DFT results

W2HfC3 in P-3m1 | DFT (PBEsol) | electronic density of states near the Fermi level (within about 0.2 eV) 0.441 states/eV per atom | G_VRH 189.6 GPa | modulus of elasticity (Hill average) 479.9 GPa | C11 593.1 GPa | C12 174.6 GPa | C13 251.0 GPa
Pt2YLa in Amm2, +0.8% biaxial strain in the (001) plane | DFT (PBEsol) | electronic density of states near the Fermi level (within about 0.2 eV) 0.648 states/eV per atom | mean Fermi velocity ⟨v_F⟩ 4.880 10⁵ m/s | strain energy per atom 1.270 meV per atom | average in-plane normal stress (+ tensile, − compressive) 1.105 GPa
Ti3TeSe5 in P31m | r2SCAN meta-GGA | electronic density of states near the Fermi level (within about 0.2 eV) 0.283 states/eV per atom
Zr2SiPTe2 in P-4m2 | SCAN | electronic density of states near the Fermi level (within about 0.2 eV) 0.232 states/eV per atom
Ag2CaGe2 in I4/mmm, +2% uniaxial strain along [110] | r2SCAN meta-GGA | electronic density of states near the Fermi level (within about 0.2 eV) 0.282 states/eV per atom | strain energy per atom 1.541 meV per atom | uniaxial tensile stress (negative in compression) 1.142 GPa
Sn2TiVC4 in P3m1, on the lattice of HfTiSn2C4 | r2SCAN+rVV10 | electronic density of states near the Fermi level (within about 0.2 eV) 0.372 states/eV per atom
CuCoY2C in P4/mmm, on the lattice of Y2CoPdC | HSE06 hybrid DFT | electronic density of states near the Fermi level (within about 0.2 eV) 0.299 states/eV per atom | maximum local spin moment 0.146 μB
Ga2V2Y in I4/mmm | AM05 | electronic density of states near the Fermi level (within about 0.2 eV) 0.977 states/eV per atom
CuAg in Amm2 | r2SCAN meta-GGA | electronic density of states near the Fermi level (within about 0.2 eV) 0.313 states/eV per atom
IrV8 in I4/mmm | vdW-DF-C09 | electronic density of states near the Fermi level (within about 0.2 eV) 1.103 states/eV per atom
Sc4N3 in I4/mmm | optB88-vdW | electronic density of states near the Fermi level (within about 0.2 eV) 0.351 states/eV per atom
NiIrW2 in P4/mmm | revTPSS | electronic density of states near the Fermi level (within about 0.2 eV) 0.837 states/eV per atom | mean Fermi velocity ⟨v_F⟩ 4.084 10⁵ m/s
PtV3Hf2 in R-3m, -0.75% uniaxial strain along [0001] | r2SCAN meta-GGA | electronic density of states near the Fermi level (within about 0.2 eV) 0.787 states/eV per atom | strain energy per atom 0.743 meV per atom | uniaxial tensile stress (negative in compression) -1.771 GPa
BiY2O2 in I4/mmm | PBEsol+SOC | electronic density of states near the Fermi level (within about 0.2 eV) 0.130 states/eV per atom
RbLiCdF6 in P312 | WC (remark: doubtful: a missing or small moment may come from starting with too little spin, or none) | electronic density of states near the Fermi level (within about 0.2 eV) 1.159 states/eV per atom
SnGe in P63mc, -0.5% uniaxial strain along [0001] | SCAN | electronic density of states near the Fermi level (within about 0.2 eV) 0.030 states/eV per atom | strain energy per atom 0.278 meV per atom | uniaxial tensile stress (negative in compression) -0.582 GPa